Q: What does PBE give for rhombohedral Cd₄ZnSe₄Te in R3m, No. 160?
A: The single-crystal elastic constant C44 is 13.42 GPa, the Hill-averaged Poisson ratio is 0.344, the longitudinal sound speed in the polycrystalline material is 3.461 km s⁻¹, the polycrystalline shear wave velocity is 1.685 km s⁻¹ and the Debye temperature from elastic wave velocities is 181.9 K.

Q: What does r2SCAN give for tetragonal Ga₃NAs₂ in I-4m2, No. 119 (in the Al₃NAs₂ lattice)?
A: The single-crystal elastic constant C44 is 45.86 GPa, the Hill-averaged Poisson ratio is 0.312, the longitudinal sound speed in the polycrystalline material is 5.552 km s⁻¹, the polycrystalline shear wave velocity is 2.900 km s⁻¹ and the Debye temperature from elastic wave velocities is 370.6 K.

Task: estimate the PW91 result for ZnGeN2 in R3m.
Answer: single-crystal elastic constant C44 58.50 GPa

Q: What does PET-OMat-S (machine-learned potential) give for rhombohedral Ti₂NbRu₄Al in R-3m, No. 166?
A: The single-crystal elastic constant C44 is 119.5 GPa.